Calculated properties

## Ba3Zr2O7 in Immm, on the lattice of Ba3Ti2O7
r²SCAN results
calculated smallest direct gap: 4.016 eV